DFT results

* tetragonal ordered Mg0.5Zn0.5Se (space group No. 115), bismuth on the magnesium site, an ordered alloy: DD-RSH-CAM (remark: spin-orbit coupling matters here, and is left out; a lower state may be missing) (0/+1) defect level above the top of the valence band 2.72 eV, (0/+1) defect level below the bottom of the conduction band 1.03 eV, (-1/0) defect level above the top of the valence band 3.27 eV, (-1/0) defect level below the bottom of the conduction band 0.48 eV